1. zinc-blende GaN (F-43m), Sn substituting for Ga, 1 in 16: PBEsol+D3(BJ) (remark: doubtful: it includes the strain energy of another functional's geometry) substitution energy 2.30 eV
2. orthorhombic SnSeS (110) (Imma), 5.3 Å film: DFT-PBE EA 4.62 eV
3. orthorhombic Fe3NiB2 (110) (Fmm2), 3.5 Å film: DFT (LDA) surface energy σ 3.09 J m⁻²
4. In2AlSb2As (Imm2), (100) surface, 8.8 Å film: DFT-HSE06 IP 5.08 eV
5. monoclinic Ge3Si3N8 (Pm), neutral Si monovacancy (site 3 of 3), 28-atom cell: DFT-PBEsol average displacement of first-nearest-neighbor atoms away from the defect site 0.084 Å, maximum host-atom displacement 0.208 Å
6. hexagonal Ti2SiGe (P-6m2), As atom occupying a Ge lattice site, 25% As: rSCAN (remark: doubtful: the average over energy may be far from the value at the Fermi level itself, and can even change the other way) density of states within about 0.4 eV of the Fermi energy 0.515 states/eV per atom
7. trigonal GeSiCSn (P3m1), Bi atom occupying a Sn lattice site, 1 in 9: PET-OMat-S (machine-learned potential) substitution energy 1.40 eV
8. Fe2AlO4 spinel (Fd-3m): rSCAN (remark: doubtful: it includes the strain energy of another functional's geometry) E_f -2.20 eV atom⁻¹
9. trigonal Ga2AlAs3 (P3m1): DFT-PBEsol cell length a 4.023 Å, c-axis lattice parameter 9.849 Å, mass density 4.706 g/cm3, average nearest-neighbor distance 2.461 Å, minimum interatomic distance 2.459 Å
10. HgPbSTe (R3m), (11-20) surface, 9.6 Å film: PBEsol+D3(BJ) (remark: doubtful: it includes the strain energy of another functional's geometry) surface energy σ 0.45 J m⁻²
11. monoclinic GeSi5N8 (Pm), neutral antisite Ge on the Si sublattice (site 5 of 5), 28-atom cell: DFT-PBE average displacement of first-nearest-neighbor atoms away from the defect site 0.079 Å, maximum host-atom displacement 0.090 Å
12. trigonal Ta3Nb2VN6 (P3): DFT-PBE mass density 10.63 g/cm3, average nearest-neighbor distance 2.053 Å, cell length a 5.185 Å, c-axis lattice parameter 5.797 Å, average distance between V and its 3 nearest neighbours 1.963 Å, average distance between Nb and its 3 nearest neighbours 2.100 Å
13. orthorhombic TaVO5 (100) (Pmn2_1), 3.8 Å film: DFT-PBE EA 4.72 eV
14. rhombohedral GaAl3As3Bi (11-20) (R3m), 4.1 Å film: DFT-r2SCAN average nearest-neighbor distance 2.433 Å, separation of the film's two opposite outermost atomic planes 3.241 Å, minimum interatomic distance 2.386 Å
15. tetragonal FeCoMnNi (110) (P4mm), 8.2 Å film: DFT-PBEsol net magnetic moment μ 2.20 μ_B/atom
16. orthorhombic ZrTiFe2H2 (Amm2): DFT-PBE cell length a 4.194 Å, unit cell dimension b 2.995 Å, c-axis lattice parameter 10.03 Å, mass density 6.663 g/cm3, average nearest-neighbor distance 1.875 Å, minimum interatomic distance 1.730 Å